When Mg dissolved in Al3Ni2 in P-3m1, No. 164 (chemical-potential range limited by precipitation of the pure elements or by vacancies forming spontaneously, without other compounds as competing phases) is calculated with optB86b-vdW on r²SCAN geometries (remark: the same calculation in r2SCAN missed its lab check; this route is in doubt), the equilibrium activation energy of diffusion by Ni vacancies, from its most stable site (Ni-rich) is 6.37 eV, the equilibrium activation energy of diffusion by Al vacancies, from its most stable site (Ni-rich) is 2.51 eV, the equilibrium activation energy of diffusion by Ni vacancies, from its most stable site (Al-rich) is 2.25 eV and the equilibrium activation energy of diffusion by Al vacancies, from its most stable site (Al-rich) is 3.54 eV.